Computed values

According to r2SCAN+U+rVV10, NiW2O7 (space group P-1) has a volume of 11.2 Å³/atom.
According to hybrid DFT (HSE06), LaAl7V6O18 (space group R-3) has a volume of 9.6 Å³/atom.
According to r2SCAN+rVV10, NiAs2S4 (space group Fd-3m) has a volume of 18.5 Å³/atom.
At the r2SCAN+rVV10 level, GeSbBr8 (space group P-1) shows a volume of 34.9 Å³/atom.
At the DFT (r2SCAN) level, CaZrSe3 (space group P6/mmm) shows a volume of 34.0 Å³/atom.
At the DFT (r2SCAN) level, HoNiPb5 (space group I4/mcm) shows a volume of 26.2 Å³/atom.
According to DFT (r2SCAN), Mg2Ga2O3 (space group Pm) has a volume of 11.4 Å³/atom.
According to DFT (r2SCAN), YMo4N5 (space group C2/m) has a volume of 10.9 Å³/atom.